DFT results

IrCu₂Al₆ (space group P2/m, No. 10) (at 16 GPa) was studied in PBEsol, where its DOS within ~0.2 eV of EF equals 0.296 states/eV per atom.
FeB-type TiSi was studied in PBE, where its DOS within ~0.2 eV of EF equals 0.294 states/eV per atom.